Calculated properties

Task: estimate the r²SCAN+D3(BJ) result for CsMgRhCl6 (P312, No. 149).
Answer: atomic volume 29.5 Å^3/atom